| formula | symmetry | case | theory | result |
|---|---|---|---|---|
| tetragonal CuMg3Pt12 | P4/mmm | - | DFT-r2SCAN | unscreened plasma energy of the conduction electrons 5.56 eV; minimum unscreened ħω_p over polarizations 5.28 eV; position of the lowest plasmon resonance 20.95 eV; plasmonic quality factor −ε_1/ε_2 at 633 nm 0.64; percentage of solar radiation absorbed by an opaque slab 28 %; luminous transmittance of a 10 nm thick film 20 % |
| Zn2GaAl3 | P63/mmc | - | DFT-r2SCAN | real dielectric function ε_1(633 nm) -61; imaginary permittivity ε″ at 633 nm 30 |
| tetragonal Ba2InIr3Sn4 | P-4m2 | 193Ir nuclear gamma resonance (NGR) spectrum | DFT-r2SCAN | mean isomer shift δ with respect to metallic iridium -0.18 mm/s |
| orthorhombic CsNa3P4O12·4H2O | Imm2 | - | DFT-r2SCAN | calculated energy band gap 5.89 eV |